- ScInN2 in C2/m: DFT-PBEsol (remark: doubtful) hole effective mass m_h* harmonically averaged over directions 0.602 m0
- SbS₂ in No. 12, -0.5% biaxial strain in the (001) plane: rVV10 E_strain 0.322 meV atom⁻¹, ⟨σ_∥⟩ (tension positive) -0.427 GPa
- SnCdS₂ in No. 123: hybrid DFT (HSE06) calculated band-gap energy 0.00 eV
- W₃Ta₂HfC₆ in No. 99: hybrid DFT (HSE06) (remark: doubtful: it includes the strain energy of another functional's geometry) E_f -0.27 eV/atom
- Mg2SSe in P-4m2, +1.2% uniaxial strain along [001]: DFT (LDA) volume per atom 23.7 Å^3/atom
- CuCd₄ in No. 139: PET-OMat-S (machine-learned potential) (remark: without LO-TO splitting) highest Γ-point phonon frequency 148 cm⁻¹
- Na₃HF₂ in No. 71: DFT (r2SCAN) lattice parameter a 3.291 Å, cell length b 4.642 Å, c lattice constant 9.869 Å, volumetric mass density 2.379 g/cm^3, mean NN distance 2.305 Å, shortest H nearest-neighbour distance 2.321 Å
- Ge₇STe₆ in No. 166: SevenNet-0 (machine-learned potential) (remark: without LO-TO splitting) highest Γ-point phonon frequency 184 cm⁻¹
- Cd3SnS3Te in R3m: DFT (r2SCAN) volume per atom 28.4 Å^3/atom
- ZnCd2Al2Se6 in P1: DFT (r2SCAN) volume per atom 26.5 Å^3/atom
- Sr2Sb2O7 in Imma, -2.4% biaxial strain in the (001) plane, other dimensions held: DFT (r2SCAN) mean NN distance 2.031 Å, shortest O nearest-neighbour distance 1.924 Å, longest O–neighbour distance in the first coordination sphere 1.992 Å
- TiNb2TaC4 in Pmm2: DFT-PBEsol room-temperature resistivity 18.9 uOhm cm
- NaGaS2 in P-3m1: DFT (r2SCAN) calculated lowest direct bandgap 2.385 eV
- GaMoTi₂ in No. 225: hybrid DFT (HSE06) calculated band-gap energy 0.00 eV
- AuRh₃La₂ in No. 166: MACE-MPA-0 (machine-learned potential) lowest q = 0 optical phonon frequency ν_opt (minus sign if imaginary) 48.56 cm⁻¹
- Hg2Zn3S2Te3 in R3m: r2SCAN+SOC (remark: doubtful: it includes the strain energy of another functional's geometry) E_f -0.45 eV/atom
- thortveitite-type Sc2Ge2O7 in C2/m: DFT-PBEsol (remark: without LO-TO splitting) highest Γ-point phonon frequency 993 cm⁻¹
- Sn₂Ge₂STe₃ in No. 160, -1.5% biaxial strain in the (0001) plane: DFT-PBEsol volume per atom 26.4 Å^3/atom
- SnGe₃SSe₃ in No. 160: hybrid DFT (HSE06) (remark: doubtful: it includes the strain energy of another functional's geometry) E_f -0.19 eV/atom
- 3R-tantalum diselenide: vdW-DF3-opt2 density of states within about 0.4 eV of the Fermi energy 0.666 states/eV per atom
- NbZn2Ga in P4/mmm: SevenNet-l3i5 (machine-learned potential) volume per atom 15.5 Å^3/atom
- Lu₃GeSe₂ in No. 71, on the lattice of Sc3GeSe2: DFT (r2SCAN) (remark: without LO-TO splitting) highest Γ-point phonon frequency 237 cm⁻¹
- ZnCuAgSiTe₄ in No. 82: PET-OMAD-S (machine-learned potential) (remark: without LO-TO splitting) highest Γ-point phonon frequency 335 cm⁻¹
- Sn₅GeSiC in No. 6: PET-OMAD-S (machine-learned potential) E_f 0.36 eV/atom